DFT results

* ZnIn2SnO6 [R3], -1.2% uniaxial strain along [0001]: r²SCAN+rVV10 energy relative to the unstrained cell 0.930 meV/atom, uniaxial stress, positive in tension -2.061 GPa